{"compound": "cubic NiTe2", "space_group": "Pa-3", "method": "GGA-PBEsol", "magnetization M [μ_B/atom]": 0.00}